{"compound": "N-niobium pentoxide", "space_group": "C2/m, no. 12", "experimental value": "Nb2O5 (α): electron mass = 4 m_e (oxygen-deficient, n-type, Seebeck effect)", "method": "r2SCAN", "mean electron effective mass [m_e]": 0.69}
{"compound": "ordered NaIn0.5Ga0.5Te2", "space_group": "Amm2, no. 38", "method": "PBEsol", "mean electron effective mass [m_e]": 0.13}
{"compound": "V7Rh", "space_group": "I4/mmm, no. 139", "system": "under biaxial strain of -1% in the (001) plane", "method": "r2SCAN", "lattice constant a [Å]": 4.167, "lattice constant c [Å]": 12.04, "density [g/cm³]": 7.297, "mean distance to the nearest neighbour [Å]": 2.540, "shortest distance from V to its first shell of neighbours [Å]": 2.526, "longest distance from V to its first shell of neighbours [Å]": 3.068}
{"compound": "Mg2Ir4InGe3", "space_group": "P-4m2, no. 115", "method": "PBEsol", "remark": "doubtful", "density of states within about 0.2 eV of the Fermi level [states/eV per atom]": 0.311}
{"compound": "MgScTi4Ni6", "space_group": "I4/mmm", "method": "revTPSS", "computed band gap [eV]": 0.00}
{"compound": "Co3Al2", "space_group": "P4/mmm, no. 123", "system": "under biaxial strain of +1.5% in the (001) plane", "method": "PBEsol", "net magnetic moment [μB/atom]": 0.38}
{"compound": "Pt4Cu3", "space_group": "R3", "system": "-1% uniaxial strain along [1-100]", "method": "r2SCAN", "lattice constant c [Å]": 6.622, "density [g/cm³]": 16.64, "mean distance to the nearest neighbour [Å]": 2.653, "shortest distance from Cu to its first shell of neighbours [Å]": 2.629, "longest distance from Cu to its first shell of neighbours [Å]": 2.732, "mean transverse strain [%]": 0.373}
{"compound": "UReB3", "space_group": "P6_3/mmc, no. 194", "system": "under biaxial strain of +3.6% in the (0001) plane", "method": "PBEsol", "remark": "without LO-TO splitting", "highest zone-center phonon frequency [cm-1]": 858}
{"compound": "Ta2WZrSe8", "space_group": "P-6m2, no. 187", "method": "rev-vdW-DF2", "density of states within about 0.4 eV of the Fermi level [states/eV per atom]": 0.472}
{"compound": "Zr2NbCo2", "space_group": "Immm, no. 71", "method": "HISS", "density of states within about 0.2 eV of the Fermi level [states/eV per atom]": 0.566, "shear modulus (Hill average) [GPa]": 44.89, "Young's modulus (Hill average) [GPa]": 123.8, "Poisson's ratio (Hill average)": 0.379, "longitudinal speed of sound in a polycrystal [km/s]": 5.396, "transverse speed of sound in a polycrystal [km/s]": 2.386}
{"compound": "Sc6Mn3AlGa2C3", "space_group": "C2/m, no. 12", "system": "uniaxial strain ε = -2.4% along [100]", "method": "r2SCAN", "density of states within about 0.4 eV of the Fermi level [states/eV per atom]": 0.358, "energy relative to the unstrained cell [meV/atom]": 5.679, "uniaxial stress, positive in tension [GPa]": -4.984}
{"compound": "Ga4S4SeTe", "space_group": "C2/m", "system": "at 6 GPa", "method": "PBEsol", "volume [Å³/atom]": 17.7}